Calculated properties

With DFT-LDA, we obtain for MnP-type platinum monogermanide a density of states N(E) averaged over approximately E_F ± 0.4 eV of 0.278 states/eV per atom.
Calculations on HgTe (mercury telluride) (C222) with rVV10 yield a density of states N(E) averaged over approximately E_F ± 0.4 eV of 0.098 states/eV per atom.
Calculations on Al4 Cu4 Mo3 V1 (I4mm) (under 16 GPa pressure) with DFT-LDA yield a density of states N(E) averaged over approximately E_F ± 0.4 eV of 0.489 states/eV per atom.
Calculations on Mn1 Rh2 Sn1 (I4/mmm) with HSE06 hybrid DFT yield a density of states N(E) averaged over approximately E_F ± 0.4 eV of 0.197 states/eV per atom, a VRH shear modulus G of 78.59 GPa, a VRH-averaged elastic modulus E of 206.0 GPa, a max. Γ phonon freq. (computed cell) of 236.9 cm^-1, a maximum local spin moment of 4.382 Bohr magnetons and a Hill-averaged Poisson ratio of 0.311.
Calculations on ordered Sr0.25Ca0.75RhSn (I4mm) with MS0 yield a density of states N(E) averaged over approximately E_F ± 0.4 eV of 0.606 states/eV per atom.
With r2SCAN meta-GGA, we obtain for Ti4MgCd (Cmmm) (remark: doubtful: the average over energy may be far from the value at the Fermi level itself, and can even change the other way) a density of states N(E) averaged over approximately E_F ± 0.4 eV of 0.637 states/eV per atom.
With HISS, we obtain for Ag1 Mg1 Ti4 Zr6 (I4/mmm) a density of states N(E) averaged over approximately E_F ± 0.4 eV of 0.790 states/eV per atom.
Calculations on ordered Sn0.5Ge0.5C2 (P3m1) with r2SCAN meta-GGA yield a density of states N(E) averaged over approximately E_F ± 0.4 eV of 0.163 states/eV per atom.
With GGA-PBEsol, we obtain for C3Si4Ge7 (R3m) a density of states N(E) averaged over approximately E_F ± 0.4 eV of 0.121 states/eV per atom, a VRH shear modulus G of 63.82 GPa, a VRH-averaged elastic modulus E of 157.3 GPa, an elastic stiffness c11 of 173.4 GPa, an elastic stiffness c12 of 48.44 GPa and an elastic stiffness c13 of 51.05 GPa.
Calculations on Pt1 Ti4 Zn1 (Cmmm) with GGA-PBEsol yield a density of states N(E) averaged over approximately E_F ± 0.4 eV of 0.877 states/eV per atom, a max. Γ phonon freq. (computed cell) of 315.6 cm^-1 and a mixing energy relative to Ti2Pt and Ti2Zn in the I4/mmm structure of 4.871 meV per atom.
With GGA-PBEsol, we obtain for SnGeSi4 (P3m1) (+1.6% uniaxial strain along [0001]) a density of states N(E) averaged over approximately E_F ± 0.4 eV of 0.121 states/eV per atom, an E_strain of 2.622 meV per atom and a uniaxial stress (+ tensile, − compressive) of 2.269 GPa.
Calculations on Al1 Ca2 F8 (C2/m) with DFT-LDA yield a density of states N(E) averaged over approximately E_F ± 0.4 eV of 1.065 states/eV per atom.
With HSE06 hybrid DFT, we obtain for ordered Ta1.5Nb2.5Pt (Amm2) a density of states N(E) averaged over approximately E_F ± 0.4 eV of 0.846 states/eV per atom and a max. Γ phonon freq. (computed cell) of 239.6 cm^-1.
Calculations on Au4 Pt1 (I4/m) with rSCAN (remark: doubtful) yield a density of states N(E) averaged over approximately E_F ± 0.4 eV of 0.350 states/eV per atom.
With DFT-LDA, we obtain for Ag2 Au1 Mg3 Pd6 (C2/m) a density of states N(E) averaged over approximately E_F ± 0.4 eV of 0.409 states/eV per atom.
Calculations on Ru3 Ta1 Zn2 (P4/mmm) with GGA-PBEsol yield a density of states N(E) averaged over approximately E_F ± 0.4 eV of 0.750 states/eV per atom and a max. Γ phonon freq. (computed cell) of 251.8 cm^-1.
Calculations on ordered Fe4CoSn0.5Ge0.5 (I4/mmm) with r2SCAN meta-GGA yield a density of states N(E) averaged over approximately E_F ± 0.4 eV of 0.614 states/eV per atom, a spin polarization near the Fermi level of -46.45 % and a maximum local spin moment of 2.972 Bohr magnetons.
With r2SCAN meta-GGA, we obtain for WRe3S6Te2 (P3m1) a density of states N(E) averaged over approximately E_F ± 0.4 eV of 0.495 states/eV per atom, a spin polarization near the Fermi level of 19.03 % and a maximum local spin moment of 0.568 Bohr magnetons.
With rev-vdW-DF2, we obtain for ordered Zr0.5Ti0.5 (P-6m2) (superlattice, 3/3 stacking) a density of states N(E) averaged over approximately E_F ± 0.4 eV of 1.309 states/eV per atom.
Calculations on Ir3 Ti1 (R-3m) with TPSS yield a density of states N(E) averaged over approximately E_F ± 0.4 eV of 0.713 states/eV per atom.
With DFT-LDA, we obtain for Ag1 Al1 Sc1 (Amm2) a density of states N(E) averaged over approximately E_F ± 0.4 eV of 0.707 states/eV per atom.
With GGA-PBEsol, we obtain for VCuAs (P4/nmm) a density of states N(E) averaged over approximately E_F ± 0.4 eV of 0.576 states/eV per atom, a VRH shear modulus G of 48.59 GPa, a VRH-averaged elastic modulus E of 131.1 GPa, an elastic stiffness c11 of 189.9 GPa, an elastic stiffness c12 of 119.8 GPa and an elastic stiffness c13 of 97.76 GPa.
Calculations on ordered Hf0.5Ti0.5Nb4 (Cmmm) with HSE06 hybrid DFT yield a density of states N(E) averaged over approximately E_F ± 0.4 eV of 1.168 states/eV per atom and a mixing energy relative to TiNb4 and HfNb4 in the Fmmm structure of 3.816 meV per atom.
With DFT-LDA, we obtain for Cu1 Ni3 Pt2 (C2/m) a density of states N(E) averaged over approximately E_F ± 0.4 eV of 1.503 states/eV per atom, a spin polarization near the Fermi level of -35.84 % and a maximum local spin moment of 0.586 Bohr magnetons.